First-principles data

compound; symmetry; method; result
YPt2Si2; No. 129; DFT-PBE; "modulus of rigidity (G) 38.2 GPa; Young's modulus (Y) 106 GPa"
RbAgSe; No. 63; hybrid DFT (HSE06); calculated minimum direct energy gap 3.05 eV
VMn2B3; No. 63; DFT (r2SCAN); "density 6.25 g/cc; cohesive energy per atom 5.53 eV atom⁻¹; density of states at the Fermi level 0.328 per eV per atom"
HfTaO3N; No. 4; an optimally tuned hybrid (PBE-based, with a spin-orbit correction); calculated lowest direct band gap minus fundamental band gap from the optimally tuned hybrid 0.00 eV